DFT results

Compound; Symmetry; Method; Volume [Å³/atom]
W3VS6Se2; Imm2, orthorhombic; rev-vdW-DF2; 18.5